Within HISS, an O vacancy with added F near the interface of SiO2 on the polar faces of 4H-SiC (model 3) (0.8 Å deep in amorphous SiO2 measured from interface 1, SiO2 on the (0001) Si face of 4H-SiC) (remark: one site in one model; the passivant doesn't stay bonded at the defect; not checked against measurements) is found to have a F binding energy at fixed charge state q = 0 (free-atom reference, positive = bound) of 4.58 eV, an E_bind(F) (isolated-atom reference, exothermic positive, EF at midgap of 4H-SiC) of 4.58 eV and an energy gain on capture of a neutral F atom from vacuum (Fermi level at the 4H-SiC conduction-band minimum, positive if exothermic) of 5.46 eV.